First-principles data

Within B3LYP-D4/C-PCM, the aqueous oxidation of the Si-Si bond of SiH2(OH)-SiH2PH2 (a cluster model of phosphorus-doped silicon) by H2O2 (3 further explicit waters, etchant at 1 mol/L, multistep oxidation) (remark: this method missed its lab check) is found to have a Gibbs energy rise at 25 °C (between the two points that set ωB97M-V's barrier) of 80.3 kJ/mol.

Within B3LYP-D4/C-PCM, the Si(NH₂)₂F-NHSiH₃ + H₃PO₄ reaction in water (Si–N bond breaking, silicon nitride cluster model) (no further explicit waters, etchant at 1 mol/L, associative path) (remark: this method missed its lab check; probably overstates the barrier, as another protonated group would leave first; ωB97M-V's Si-N barriers are far below those from measured etch rates) is found to have a Gibbs energy rise at 25 °C (between the two points that set ωB97M-V's barrier) of 50.6 kJ/mol.